Calculated properties

Calculations on a substitutional Se atom (Se_{C}) in diamond (C) (most stable geometry for each charge state) with DFT-HSE06 yield a relaxation volume (charge +1, Fermi level at the valence band top) of 11.9 Å³, a relaxation volume (charge +1, Fermi level at the conduction band bottom) of 12.8 Å³, a slope of the formation energy with tensile biaxial strain in the (001) plane (charge +1, Fermi level at the valence band top) of -615 meV/%, a slope of the formation energy with tensile strain under uniaxial stress along [110] (charge +1, Fermi level at the valence band top, minimum over orientations) of -368 meV/% and a slope of the formation energy with tensile strain under uniaxial stress along [110] (charge +1, Fermi level at the valence band top, maximum over orientations) of -241 meV/%.